Simulation summary

r²SCAN molecular dynamics run on non-crystalline HfO2 bearing 6.7 OH nm⁻², then with F in place of OH at 6.7 nm⁻², recoil ejection of HfF from the surface, E_recoil = 16.91 eV applied to HfF as a whole along the outward surface normal, 2 Hf-O and 3 Hf-F surface bonds, Hf 1.90 Å below the topmost atom, 1.19 nm² cell, 0 K, single trajectory, desorbing fragment = kicked atoms and any ligands dragged along, minus those lost (remark: a learned potential made the glass) finished: kinetic energy of the departing fragment along the surface normal at t = 173.86 fs = 1.53 eV, kinetic energy of the departing fragment along the surface normal at t = 222.71 fs = 0.88 eV